First-principles data

Compound & Case & Functional & Zn 2p3/2 CLS relative to the substrate component [eV] & Zn 2p3/2 CLS in the initial-state approximation, relative to the substrate peak [eV] & Final-state component of the Zn 2p3/2 CLS (referenced to the substrate line) [eV] \\
\hline
bare wurtzite ZnO(10$\bar{1}$0) surface & surface Zn atom (bonded to 3 O, and to O of the adsorbate; level with the adsorbate-free surface's top heavy atom) beside intact adsorbed EtOH, adsorbate coverage of 0.75 per nm² & r2SCAN ΔSCF on r2SCAN+rVV10 geometries & 0.20 & 0.00 & 0.20 \\